- intermetallic Ca$_3$IrCu (Pmmn): r²SCAN bulk modulus B 38 GPa
- anti-ThCr2Si2-type La$_2$BiO$_2$: r²SCAN bulk modulus B 64 GPa